Computed values

MgCdS$_{2}$ (space group I$\bar{4}$2d)
functional: DFT (PBEsol)
lowest Γ-point phonon frequency excluding acoustic modes (imaginary reported as negative): 63.18 cm⁻¹
one-third of the trace of the high-frequency dielectric tensor: 5.009
mean long-wavelength refractive index: 2.238
birefringence Δn (n$_{e}$ − n$_{o}$): 0.002

Pt$_{3}$Fe (space group Pm$\bar{3}$m), on the lattice of Co3Fe
functional: DFT (PBE)
lowest Γ-point phonon frequency excluding acoustic modes (imaginary reported as negative): 195.9 cm⁻¹

NiBr$_{2}$, two-dimensional (2D) nanosheet
functional: DFT (PBEsol)
lowest Γ-point phonon frequency excluding acoustic modes (imaginary reported as negative): 107.3 cm⁻¹

YIn$_{2}$N$_{3}$ (space group P$\bar{3}$m1)
functional: revPBE
lowest Γ-point phonon frequency excluding acoustic modes (imaginary reported as negative): 91.16 cm⁻¹

WS$_{2}$ (space group P6$_{3}$/mmc), on the lattice of WSe2
functional: DFT (LDA)
lowest Γ-point phonon frequency excluding acoustic modes (imaginary reported as negative): 15.28 cm⁻¹

AlN (space group P6$_{3}$/mmc), +1.5% uniaxial strain along [11-20]
functional: PET-MAD-S 1.6 (machine-learned potential)
lowest Γ-point phonon frequency excluding acoustic modes (imaginary reported as negative): 173.8 cm⁻¹

SnPtSe$_{4}$, two-dimensional (2D) nanosheet, +2% biaxial strain in its plane
functional: PET-MAD-S 1.6 (machine-learned potential)
lowest Γ-point phonon frequency excluding acoustic modes (imaginary reported as negative): 77.45 cm⁻¹

chalcopyrite NaPN$_{2}$, -1.6% biaxial strain in the (001) plane
functional: DFT (PBEsol)
lowest Γ-point phonon frequency excluding acoustic modes (imaginary reported as negative): 154.8 cm⁻¹
one-third of the trace of the high-frequency dielectric tensor: 4.021
mean long-wavelength refractive index: 2.005
birefringence Δn (n$_{e}$ − n$_{o}$): 0.010

WMoSi$_{4}$ (space group P2)
functional: PET-OMat-S+D3(BJ) (machine-learned potential)
lowest Γ-point phonon frequency excluding acoustic modes (imaginary reported as negative): 129.3 cm⁻¹

LiZrPt$_{2}$ (space group Fm$\bar{3}$m), at 2 GPa
functional: PET-OMAD-S (machine-learned potential)
lowest Γ-point phonon frequency excluding acoustic modes (imaginary reported as negative): 97.59 cm⁻¹

TiMo (space group Cmmm), +1% uniaxial strain along [001]
functional: EAM (force field)
remark: doubtful: it relaxed to a cell whose proportions differ from the given one's by over 8%
lowest Γ-point phonon frequency excluding acoustic modes (imaginary reported as negative): 110.1 cm⁻¹

SnSe$_{2}$, two-dimensional (2D) nanosheet
functional: DFT (r2SCAN)
lowest Γ-point phonon frequency excluding acoustic modes (imaginary reported as negative): 112.3 cm⁻¹

MoCoAl$_{2}$ (space group P4/mmm)
functional: DFT (PBEsol)
lowest Γ-point phonon frequency excluding acoustic modes (imaginary reported as negative): 138.8 cm⁻¹

RbAlO$_{2}$ (space group Fd$\bar{3}$m)
functional: DFT (PBEsol)
lowest Γ-point phonon frequency excluding acoustic modes (imaginary reported as negative): -143.0 cm⁻¹
one-third of the trace of the high-frequency dielectric tensor: 2.842

CsRbF$_{2}$ (space group P4/mmm)
functional: DFT (PBEsol)
lowest Γ-point phonon frequency excluding acoustic modes (imaginary reported as negative): 43.19 cm⁻¹

Rb$_{3}$Cl$_{2}$I (space group P$\bar{6}$m2), on the lattice of K3Cl2I
functional: MACE-MPA-0+D3(BJ) (machine-learned potential)
lowest Γ-point phonon frequency excluding acoustic modes (imaginary reported as negative): 59.16 cm⁻¹